Formula  System  Functional  Remark  Atomic s spin population ρ_s in the PAW sphere [electrons]  p-orbital spin population in the atom's PAW sphere [electrons]  d component of the site-projected spin magnetisation (PAW sphere) [electrons]
low-density a-InGaZnO4 model with ρ = 5.24 g·cm⁻³  Zn atom (neighbours O at 1.83, 1.91 and 2.08 Å; nearest metal Ga at 2.68 Å; 2.15 Å from the defect) at an O vacancy (charge +1; the missing O was bonded to 2 Ga and 2 Zn; nearest metals Ga at 1.7 Å, Zn at 2.1 Å, Zn at 2.3 Å, Ga at 2.6 Å and Zn at 3.5 Å)  r2SCAN  a learned potential made the glass; the structure isn't a minimum in HSE06; this form is never the stable one in HSE06  0.008  0.019  0.013